Computed values

r2SCAN+rVV10 run on Pd2 cluster on freestanding monolayer MoS2 with one in 16 top S atoms missing, lowest-energy flat-lying configuration (remark: the flat form isn't level) finished: shortest intracluster Pd–Pd distance = 2.70 angstrom, shortest distance to a surface S atom = 2.30 angstrom, Σq_Bader over the cluster atoms = -0.05 e, Σm_Hirshfeld over the cluster atoms (spin only) = 0.0 Bohr magnetons, adhesion energy of the cluster to the support, without cluster relaxation energy (positive = attractive) = 5.91 eV